First-principles data

Compound & Space group & System & Functional & Remark & Energy of substitution [eV] \\
\hline
Ca$_2$ZnTeO$_6$ & R3 & Ca-site In (In$_{\mathrm{Ca}}$) (site 1 of 2), substitution level 1/6 & DFT-r2SCAN & doubtful: it includes the strain energy of another functional's geometry & 4.85 \\
WCrO$_4$ & Cmmm & W-site Mo (Mo$_{\mathrm{W}}$), substitution level 1/4 & DFT-PBEsol & not the ground state & 0.22 \\